V_O–F complex near the a-SiO2/a-InGaZnO4 interface, a-InGaZnO4 side of interface 2, d = 0.7 Å / r²SCAN (remark: one site in one model; not checked against measurements) / detachment energy of fluorine as a free atom, with the charge state staying at +1 7.31 eV